DFT results

With r2SCAN+rVV10, we obtain for CsCoUS3 (space group Cmcm) a degree of spin polarisation at the Fermi energy of -100 %.